According to r2SCAN, CaRh6Zn5 (Immm) has a d_NN(Rh–Zn) of 2.56 angstrom and a d_NN(Ca–Rh) of 2.74 angstrom.

According to r2SCAN, Zr5Ge2Bi2 (Cmce) has a distance between nearest germanium atoms of 2.74 angstrom, a d_NN(Zr–Ge) of 2.78 angstrom and a d_NN(Zr–Bi) of 3.01 angstrom.

At the r²SCAN+rVV10 level, Ce4C2Br5 (Immm) shows a distance between nearest carbon atoms of 1.42 angstrom, a d_NN(Ce–C) of 2.29 angstrom and a d_NN(Ce–Br) of 3.03 angstrom.

At the r²SCAN+rVV10 level, ErHCl (R-3m) shows a d_NN(Er–H) of 2.15 angstrom and a d_NN(Er–Cl) of 2.70 angstrom.

According to r²SCAN+rVV10, In2SrTe2Se2 (Cccm) has a d_NN(In–Se) of 2.62 angstrom, a d_NN(In–Te) of 2.76 angstrom and a d_NN(Sr–Te) of 3.37 angstrom.

According to r2SCAN, Pt3TaCa2Ge4 (P-4m2) has a d_NN(Pt–Ge) of 2.51 angstrom, a d_NN(Ta–Ge) of 2.62 angstrom and a d_NN(Ca–Ge) of 3.18 angstrom.

At the r2SCAN level, Pt3YSi (I4mm) shows a d_NN(Pt–Si) of 2.26 angstrom and a d_NN(Y–Pt) of 2.97 angstrom.

According to r2SCAN, Ga3NiSc3 (C2/m) has a d_NN(Ni–Ga) of 2.35 angstrom, a distance between nearest gallium atoms of 2.51 angstrom and a d_NN(Sc–Ga) of 2.82 angstrom.

At the r2SCAN level, lithium hydride (Fm-3m) shows a d_NN(Li–H) of 2.00 angstrom.

According to r²SCAN+rVV10, Cs5OBrCl2 (Immm) has a d_NN(Cs–O) of 2.77 angstrom, a d_NN(Cs–Cl) of 3.38 angstrom and a d_NN(Cs–Br) of 3.93 angstrom.

According to r²SCAN+rVV10, Ho2DyRb3S6 (C2/m) has a d_NN(Ho–S) of 2.74 angstrom, a d_NN(Dy–S) of 2.75 angstrom and a d_NN(Rb–S) of 3.29 angstrom.

According to r²SCAN+U+rVV10, Fe2K2Cl7 (C2/m) has a d_NN(Fe–Cl) of 2.23 angstrom and a d_NN(K–Cl) of 3.08 angstrom.

According to r²SCAN+rVV10, UAg2Tl2Se4 (C2/m) has a d_NN(Ag–Se) of 2.64 angstrom, a d_NN(U–Se) of 2.84 angstrom and a d_NN(Tl–Se) of 3.14 angstrom.

According to r²SCAN+U, Ni2O5P (I4_1/amd) has a d_NN(P–O) of 1.53 angstrom and a d_NN(Ni–O) of 1.99 angstrom.

According to r²SCAN+rVV10, KAu2SbS4 (I222) has a d_NN(Au–S) of 2.32 angstrom, a d_NN(Sb–S) of 2.38 angstrom and a d_NN(K–S) of 3.34 angstrom.

According to r²SCAN+rVV10, CeH2Cl (P-3m1) has a d_NN(Ce–H) of 2.28 angstrom and a d_NN(H–Cl) of 2.86 angstrom.

According to r²SCAN+U, MnRbP3O9 (Pnma) has a d_NN(P–O) of 1.47 angstrom, a d_NN(Mn–O) of 2.12 angstrom and a d_NN(Rb–O) of 2.94 angstrom.

According to r2SCAN, Bi2BaRb2O7 (I4/mmm) has a d_NN(Bi–O) of 2.00 angstrom, a d_NN(Rb–O) of 2.81 angstrom and a d_NN(Ba–O) of 2.86 angstrom.

At the r2SCAN level, Sc4Rh2CuZn (R-3m) shows a d_NN(Sc–Cu) of 2.77 angstrom, a d_NN(Sc–Rh) of 2.78 angstrom and a d_NN(Sc–Zn) of 2.83 angstrom.

At the r2SCAN level, CoFeY2Si4 (Amm2) shows a d_NN(Co–Si) of 2.20 angstrom, a d_NN(Fe–Si) of 2.26 angstrom and a d_NN(Y–Si) of 3.01 angstrom.

According to r2SCAN, NiMoSi (Pnma) has a d_NN(Ni–Si) of 2.26 angstrom and a d_NN(Mo–Si) of 2.56 angstrom.

At the r2SCAN level, Ni6Mg2C (P4/mmm) shows a d_NN(Ni–C) of 1.87 angstrom, a distance between nearest nickel atoms of 2.52 angstrom and a d_NN(Mg–Ni) of 2.53 angstrom.

At the r²SCAN+rVV10 level, AgRb2SbCl6 (P2_1/c) shows a d_NN(Sb–Cl) of 2.65 angstrom, a d_NN(Ag–Cl) of 2.69 angstrom and a d_NN(Rb–Cl) of 3.29 angstrom.

At the r2SCAN level, InZn2Th2 (Cmmm) shows a distance between nearest zinc atoms of 2.66 angstrom, a d_NN(Zn–In) of 2.91 angstrom and a d_NN(Th–Zn) of 3.09 angstrom.

At the r²SCAN+rVV10 level, C32H34N2O2S2 (P-1) shows a d_NN(C–H) of 1.08 angstrom, a d_NN(C–O) of 1.22 angstrom, a distance between nearest carbon atoms of 1.37 angstrom, a d_NN(C–N) of 1.38 angstrom and a d_NN(C–S) of 1.73 angstrom.

At the r2SCAN level, InAg5Ba (I-4m2) shows a distance between nearest silver atoms of 2.81 angstrom, a d_NN(Ag–In) of 2.83 angstrom and a d_NN(Ba–Ag) of 3.22 angstrom.

According to r²SCAN+rVV10, NpLa2Rb2S6 (C2/m) has a d_NN(Np–S) of 2.70 angstrom, a d_NN(La–S) of 2.88 angstrom and a d_NN(Rb–S) of 3.35 angstrom.

According to r2SCAN, AlPdRhMn (I-4m2) has a d_NN(Mn–Pd) of 2.64 angstrom, a d_NN(Mn–Rh) of 2.64 angstrom and a d_NN(Rh–Al) of 2.64 angstrom.

At the r2SCAN level, HoTiSi (P4/nmm) shows a d_NN(Ti–Si) of 2.70 angstrom and a d_NN(Ho–Si) of 2.95 angstrom.

At the r2SCAN level, C40 niobium disilicide (P6_222) shows a distance between nearest silicon atoms of 2.56 angstrom and a d_NN(Nb–Si) of 2.61 angstrom.

At the r²SCAN+rVV10 level, Ag3TlNa2Cl6 (C2/m) shows a d_NN(Ag–Cl) of 2.65 angstrom, a d_NN(Na–Cl) of 2.76 angstrom and a d_NN(Tl–Cl) of 3.04 angstrom.

At the r2SCAN level, AuSc6C4 (Cmcm) shows a d_NN(Sc–C) of 2.17 angstrom and a d_NN(Sc–Au) of 2.77 angstrom.